IrSi (space group Pm-3m) by DFT-r2SCAN (remark: doubtful: the cell is unstable against strain in DFT) => elastic modulus C$_{11}$ 73.46 GPa, elastic modulus C$_{12}$ 371.2 GPa, elastic modulus C$_{44}$ 91.80 GPa